Calculated properties

| Compound | Space group | System | Method | Remark | Result |
|---|---|---|---|---|---|
| aqueous acid attack by H₃O⁺ on cluster-modeled low-k organosilicate (Si(CH₃)(OH)₂-OSiH₃) with hydrolytic Si-O bond rupture | - | 2 further explicit waters, etchant at 1 mol/L, associative path | ωB97M-V/SMD//B3LYP-D4 | this method missed its lab check; probably too high, as the hydronium must stay beside the bond | gas-phase electronic contribution to the activation free energy at 25 °C -37.9 kJ mol⁻¹; implicit solvation term in ΔG‡ (25 °C) 66.0 kJ mol⁻¹; contribution of the zero-point energy change to the free energy of activation at 25 °C 6.3 kJ mol⁻¹; thermal contribution to the activation enthalpy (excluding zero-point energy) at 25 °C -2.4 kJ mol⁻¹; −TΔS‡ at 25 °C 54.8 kJ mol⁻¹ |
| hydroxylated cubic bixbyite In₂O₃(111) (3.4 bridging OH/nm²) | - | surface O atom (bonded to H and In, and to Ga of the adsorbate; 0.8 Å above the adsorbate-free surface's top heavy atom) beside the adsorbed product of the step O-H* + GaEt3 → O-GaEt2* + C2H6, coverage 0.56 per nm² | HSE06 ΔSCF on r2SCAN+rVV10 geometries | its lab check passed, but had no case like this; the product may have lower forms | O 1s BE (vs. E_vac of the adsorbate-free surface, one-point calibration to experiment) 535.74 eV; O 1s core-level shift with respect to the substrate line 1.92 eV |
| 2H-MoSe2 (P63/mmc) with Re on 4.17% of the Mo sites (6.7×10²⁰ cm⁻³) | - | bulk layered crystal, periodic array of neutral dopants, at the undoped r2SCAN+rVV10 lattice, no spin-orbit coupling | r2SCAN on r2SCAN+rVV10 geometries | the same calculation in HSE06 missed its lab check | optical effective mass along the c axis (undoped host, rigid bands, same electron concentration) 0.611 m_e; optical effective mass perpendicular to the c axis (undoped host, rigid bands, same electron concentration) 0.715 m_e |
| amorphous In-Ga-Zn oxide (In:Ga:Zn = 1:3:6) | - | O atom (neighbours Ga at 1.78 Å (which has 4 O), Zn at 1.96 Å (3 O), In at 2.12 Å (5 O); 2.52 Å from the defect) at an O vacancy with one H 2.4 Å away (charge -1; as H on metal; the missing O was bonded to 2 In, 1 Ga and 1 Zn; the metals nearest to the vacant site are In at 1.7 Å, Ga at 1.9 Å, Zn at 2.3 Å, In at 2.6 Å and Zn at 3.4 Å) | r²SCAN | not checked against measurements; a learned potential made the glass; it may ionize in a larger cell; metals trap two of the electrons, and in HSE06 such forms are almost never as stable as charge +1; without the cell's charged background, about 0.2 eV higher per unit of positive charge; with the core hole its sign may differ | O 1s binding energy shift without final-state effects, relative to the O average in the defect-free film -0.28 eV; initial-state chemical shift of the O 1s XPS binding energy from the same atom's defect-free value -0.94 eV |
| gas-phase formation of Ti(OH)₄ and HF from Ti(OH)₃F and H₂O by protonolysis | - | - | ωB97M-V//ωB97X-D3(BJ) | this method missed its lab check on activation energies; the saddle lies below the separated products | ΔH‡(298 K) relative to separated reactants on the singlet surface 30.8 kJ mol⁻¹ |
| lone cobalt adatom on a pseudomorphic Cu monolayer film on Ru(0001) | - | - | r2SCAN+rVV10 | the adatom is metastable, as it's lower once it enters or rearranges the surface; functionals disagree on its spin; the added element's arrangement is assumed | d_min(adatom–Cu) at the lowest-energy adsorption site 2.35 Å; z_ad − z_top(clean) at the lowest-energy site 1.68 Å; QTAIM (Bader) charge at the minimum-energy site 0.14 e; absolute Hirshfeld spin moment of the adatom at its most stable site 2.16 μ_B |
| SiHCl₂ adsorbed on Si-terminated MnP-structured RhSi(011) (b < a < c) precovered with 8.8 Cl nm⁻² | - | 1.58 nm² cell | r2SCAN+rVV10//rev-vdW-DF2 | the same calculation in rev-vdW-DF2 missed its lab check on clean surfaces; the layer rearranges into a higher form than its reference, and a lower one may exist; an adsorbed state may be short-lived | formation energy referenced to gas-phase HCl, SiH₄ and H₂ -2.06 eV; shift in adsorption energy vs. the clean surface (positive if weaker) 1.17 eV |
| HfO₂ (Pca2₁) doped with Sn at 6.25% of the cation sublattice | - | (111) film at +2% biaxial strain, one quasi-random Hf30Sn2O64 cell, uniform polarization reversal with the polar and spacer layers swapping roles | r2SCAN+rVV10 | - | mean anion travel with respect to the cation sublattice 0.503 Å; path-averaged Z* per anion -1.91 e |
| the sublimation 1/3 Ag3(C5ClF6N2)3(s) → AgC5ClF6N2(g) (C5ClF6N2 has SMILES FC(F)(F)c1n[n-]c(C(F)(F)F)c1Cl) | - | molecular crystal, space group Pbca, 8 formula units per primitive cell, an ordered model of a disordered crystal | r2SCAN+rVV10//rev-vdW-DF2 | the same calculation in rev-vdW-DF2 missed its lab check on differences between like compounds | static energy of sublimation ΔE_sub, phonons and molecular vibrations excluded 280.9 kJ mol⁻¹; enthalpy of sublimation at 298 K, estimated as the static sublimation energy minus 2RT 276.0 kJ mol⁻¹ |
| Mo | Im3̄m | Al-S complex formed by replacing two Mo atoms with one Al and one S, 108-site supercell | PBEsol on rescaled r2SCAN geometries | the same calculation in r2SCAN missed its lab check on indium's pairs in Cu and Ag; may not be converged with the k-mesh | binding energy E_b in the most energetically favorable arrangement identified (positive values indicate attraction) 0.032 eV |
| TaN | P-62m | Ag incorporated on the N sublattice | r²SCAN | - | q_Bader(Ag) -1.00 e; magnetic moment on the Ag atom 0 μ_B; trace of the relaxation volume tensor 16.1 Å3; minimum Ag-Ta distance 2.29 Å; minimum Ag-N distance 2.81 Å |
| BN | F4̄3m | B on the N site (B_N), net spin 0 μB at charge +2 and 1 μB at charge +1 | HISS | a lower electronic state was found; the spin is unsure; such values missed their lab check | E(q = +2, R_eq of q = +1) − E(q = +2, R_eq of q = +2) 0.97 eV; Huang–Rhys factor in charge state +2, starting from the geometry of charge state +1 11; accepting-mode phonon energy ħΩ for charge state +2, along the +2/+1 configuration coordinate 81 meV; E(q = +1, R_eq of q = +2) − E(q = +1, R_eq of q = +1) 1.20 eV; Huang–Rhys factor in charge state +1, starting from the geometry of charge state +2 10; accepting-mode phonon energy ħΩ for charge state +1, along the +2/+1 configuration coordinate 113 meV |